Simulation summary

Compound & Space group & Functional & Magnetocrystalline anisotropy coefficient [MJ/m³] & MAE [meV per magnetic atom] \\
\hline
Co$_5$Ga$_4$Ge & P4/mmm & r2SCAN+SOC & 0.054 & 0.0079 \\
Sc$_2$MnAg & P4/mmm & r2SCAN+SOC & -0.19 & -0.093 \\